First-principles data

an extra Cu atom in silicon-rich hydrogenated amorphous silicon nitride (SiN:H) with 13% H, charge +1, mean over cells by HSE06 on r2SCAN geometries (remark: not checked against measurements; the glass is a bond-switching model) -> barrier to migrate 10 Å from its lowest site 2.19 eV